1. Al2Ni (space group No. 11): optB88-vdW (remark: doubtful: it includes the strain energy of another functional's geometry) formation energy -0.31 eV/atom
2. Cu, (110) film, about 10 Å thick, with Fe for the outermost Cu: LDA work function 3.84 eV